- Sr4Mg8In3Ga3Al2N16 in No. 6: r²SCAN energy of formation -0.8 eV per atom
- Zr4N5 in No. 12, gap: HSE06, wavelength: 270, period: 109, width: 33, height: 163: PBEsol, with independent particles film's refractive index n at 270 nm 2.77, film's extinction coefficient k at 270 nm 1.28